First-principles data

KLiAgSbS4 in P-421m was studied in DFT (r2SCAN), where its total magnetic moment per atom equals 0.0 Bohr magnetons per atom. Within evGW0, monoclinic AlOsNCl6 in Pc is found to have a calculated VBM–CBM gap of 5.1 eV. the (0001) trigonal Er2CoSbI2 surface in P3m1 (NSP calculation) was studied in r²SCAN+rVV10, where its surface energy γ equals 0.1 J/m2. Within hybrid DFT (HSE06), monoclinic yttrium hafnium niobium oxide (Y4HfNb2O12) in C2/m is found to have a calculated smallest valence-to-conduction band separation at the same k-point of 2.23 eV and a calculated band gap including spin-orbit coupling of 2.19 eV. Within r²SCAN+rVV10, monoclinic AgCuMgSiTe4 in Pc is found to have a density ρ of 5.25 g/cm³ and a crystal binding energy relative to isolated atoms of 3.30 eV atom⁻¹. the (100) monoclinic Pt4BeGe2Si surface in P2_1 (slab: large) was studied in the study of adsorption in BEEF-vdW (on RPBE's structures), where its BEEF-vdW ensemble uncertainty in the H adsorption energy equals 0.06 eV, its BEEF-vdW ensemble standard deviation of the CO adsorption energy equals 0.13 eV and its BEEF-vdW error estimate for the adsorption energy of H relative to that of CO equals 0.12 eV. Within DFT (r2SCAN), hexagonal Ge2MoN4 in P6_3/mmc is found to have a heat of formation of -0.3 eV atom⁻¹. Within rev-vdW-DF2, tetragonal tantalum rhodium selenide (Ta6RhSe2) in I4/mmm is found to have an average volume per atom of 18 Å³/atom. the (001) tetragonal AgCu2PSe4 surface in I-42m was studied in DFT (r2SCAN), where its valence band maximum below the vacuum level equals 5.0 eV. Within DD-r²SCANH with spin-orbit coupling, MgSnI4 in P21/m is found to have a bandgap difference (lowest direct − fundamental, DD-r2SCANH) of 0.12 eV. orthorhombic scandium germanide (ScGe) in Cmcm was studied in DFT (r2SCAN), where its density ρ equals 5.12 g/cm³, its energy above the convex hull of competing phases equals -41 meV per atom, its crystal binding energy relative to isolated atoms equals 4.85 eV atom⁻¹ and its DOS at EF equals 0.47 per eV per atom. tetragonal potassium platinum silicide (KPt4Si4) in I422 was studied in DFT (r2SCAN), where its average volume per atom equals 18 Å³/atom. Within r²SCAN+U, SrPbV2O8 in C2/c is found to have a heat of formation of -2.3 eV atom⁻¹. Within r²SCAN+rVV10, trigonal LaBiGeO6 in P312 is found to have a density ρ of 6.90 g/cm³, an energy above the convex hull of competing phases of 35 meV per atom and a crystal binding energy relative to isolated atoms of 5.21 eV atom⁻¹. The (10-10) surface plane of trigonal potassium palladium carbide (K2PdC2) in P-3m1 (slab: large) was studied in the study of adsorption in HSE06+D4 (starting from r²SCAN's structures), where its energy of adsorption of hydrogen from D4-corrected HSE06 equals 0.61 eV. Tl2OsO6 in P42/mnm was studied in PBE0, where its calculated smallest valence-to-conduction band separation at the same k-point equals 1.98 eV, its density ρ equals 9.74 g/cm³ and its energy above the convex hull of competing phases equals 73 meV per atom. Within DFT (r2SCAN), trigonal NaLi2In4Rh5F30 in P-3 is found to have a calculated VBM–CBM gap of 1.4 eV. Within DFT (r2SCAN), Sc6Ta3C6S2Cl in P-3m1 is found to have a total magnetic moment per atom of 0.0 Bohr magnetons per atom. monoclinic Sr2InAsO6 in P2_1/c was studied in DFT (r2SCAN), where its density ρ equals 6.22 g/cm³, its energy above the convex hull of competing phases equals 109 meV per atom and its crystal binding energy relative to isolated atoms equals 4.90 eV atom⁻¹. tetragonal rubidium magnesium antimonide (RbMgSb) in P4/nmm was studied in DFT (r2SCAN), where its average volume per atom equals 34 Å³/atom. orthorhombic intermetallic Ba5NiCu4 in Cmcm was studied in DFT (r2SCAN), where its heat of formation equals 0.0 eV atom⁻¹. Within the study of a defect (r²SCAN, against HSE06's band edges), the point defect V_Cu in sulvanite Cu3TaS4 is found to have a defect formation energy at mid-gap under the most favorable growth conditions of -0.07 eV. SrTa2N4 in Cmcm was studied in G0W0 from r²SCAN, where its calculated G0W0 band gap equals 1.02 eV. wurtzite-derived Zn3MoN4 was studied in r²SCANh, where its total magnetic moment per atom equals 0.0 Bohr magnetons per atom.